Simulation summary

Within r2SCAN ΔSCF on r2SCAN+rVV10 geometries, a Mo atom (bonded to 6 F, and to O of the surface) of intact adsorbed MoF6 on clean m-HfO₂(001) (adsorbed at a surface density of 0.95 × 10¹⁴ per cm²) (remark: not checked against measurements; the surface is metastable, as it has a lower form; partly dissociated, with a bond stretched by over 18%; at best metastable, as a reacted form is lower; a bond of the surface opens; less sure, as electrons probably drifted into a level that the hole pulls down; less sure for a transition metal in a compound) is found to have a core-level Mo 3d5/2 binding-energy shift (relative to Mo bonded to 6 F in gaseous MoF6) of -3.43 eV and a final-state (screening) part of the Mo 3d5/2 shift (relative to Mo bonded to 6 F in gaseous MoF6) of -2.47 eV.

A Mo atom (bonded to 2 O and 2 Cl, and to O of the surface) of intact adsorbed MoO2Cl2 on AlN(0001), with OH on three in four of the top Al atoms and H2O on the rest (coverage 1.00 per nm²) was studied in HSE06 ΔSCF on r2SCAN+rVV10 geometries (remark: not checked against measurements; the slab has an unscreened polarization field; the surface is metastable, as it has a lower form; less sure, as electrons probably drifted into a level that the hole pulls down; less sure for a transition metal in a compound), where its core-level Mo 3d5/2 binding-energy shift (relative to Mo bonded to 2 O and 2 Cl in gaseous MoO2Cl2) equals -1.76 eV.

Within r2SCAN ΔSCF on r2SCAN+rVV10 geometries, a Mo atom (in a molecule with no bond to the surface; bonded to 4 N) of intact adsorbed Mo(NtBu)2(NMe2)2 on β-Si₃N₄(0001) surface with 6.0 NH₂ and 6.0 NH groups per nm² (adsorbed at a surface density of 0.67 × 10¹⁴ per cm²) (remark: not checked against measurements; less sure for a transition metal in a compound) is found to have a core-level Mo 3d5/2 binding-energy shift (relative to Mo bonded to 4 N in gaseous Mo(NtBu)2(NMe2)2) of -0.50 eV, an initial-state part of the Mo 3d5/2 shift (relative to Mo bonded to 4 N in gaseous Mo(NtBu)2(NMe2)2) of 0.21 eV and a final-state (screening) part of the Mo 3d5/2 shift (relative to Mo bonded to 4 N in gaseous Mo(NtBu)2(NMe2)2) of -0.71 eV.

A Mo atom (bonded to 6 F, and to O of the surface) of intact adsorbed MoF6 on bare, unpassivated (101) surface of the anatase polymorph of TiO₂ (adsorbed at a surface density of 0.86 × 10¹⁴ per cm²) was studied in r2SCAN ΔSCF on r2SCAN+rVV10 geometries (remark: not checked against measurements; at best metastable, as a reacted form is lower; less sure, as electrons probably drifted into a level that the hole pulls down; less sure for a transition metal in a compound), where its core-level Mo 3d5/2 binding-energy shift (relative to Mo bonded to 6 F in gaseous MoF6) equals -3.26 eV and its final-state (screening) part of the Mo 3d5/2 shift (relative to Mo bonded to 6 F in gaseous MoF6) equals -2.45 eV.

Within HSE06 ΔSCF on r2SCAN+rVV10 geometries, a Mo atom (in F5Mo; bonded to 5 F, and to O of the surface) of reacted MoF6 (split into F5MoO (with O from the slab, on In) and F (on In)) on fluorinated bixbyite-type In₂O₃(111) with 3.4 F atoms/nm² in bridge sites (adsorbed at a surface density of 0.56 × 10¹⁴ per cm²) (remark: not checked against measurements; other products may be lower; less sure, as electrons probably drifted into a level that the hole pulls down; less sure for a transition metal in a compound) is found to have a core-level Mo 3d5/2 binding-energy shift (relative to Mo bonded to 6 F in gaseous MoF6) of -4.19 eV.

A Mo atom (bonded to 5 Cl, and to O of the surface) of intact adsorbed MoCl5 on low-cristobalite SiO₂ (101) facet terminated by single silanols at 4.9/nm² (adsorbed at a surface density of 0.61 × 10¹⁴ per cm²) was studied in HSE06 ΔSCF on r2SCAN+rVV10 geometries (remark: not checked against measurements; about the mean of a spin-split line; less sure for a transition metal in a compound), where its core-level Mo 3d5/2 binding-energy shift (relative to Mo bonded to 6 C in gaseous hexacarbonylmolybdenum) equals 4.17 eV.